Calculated properties

According to SCAN, Pb2SbAuTe5 [P3m1] has a density of states within about 0.2 eV of the Fermi level of 0.645 states/eV per atom.
According to GGA-PBE, AlBNAs [Pmm2] (in the GaBNAs lattice) has a density of states within about 0.2 eV of the Fermi level of 0.303 states/eV per atom and a mean Fermi velocity of 5.848 10⁵ m/s.
According to rev-vdW-DF2, AuBiH4 [Cmmm] (P = 4 GPa) has a density of states within about 0.2 eV of the Fermi level of 0.232 states/eV per atom.
According to GGA-PBEsol, PtGe [F-43m] has a density of states within about 0.2 eV of the Fermi level of 0.425 states/eV per atom, a mean Fermi velocity of 9.457 10⁵ m/s, an elastic constant C11 of 113.9 GPa, an elastic constant C12 of 115.7 GPa and an elastic constant C44 of -4.48 GPa.